Simulation summary

Ti(OMe)4 adsorbed on bare monoclinic ZrO2(-111), coverage 0.75 per nm², intact
functional: r²SCAN+rVV10
shortest bond from adsorbate O to surface Zr: 2.25 angstrom
shortest bond from adsorbate Ti to surface O: 1.92 angstrom
largest change in d(Ti–O) from the free to the adsorbed molecule: 0.132 angstrom
largest change in d(C–O) from the free to the adsorbed molecule: 0.019 angstrom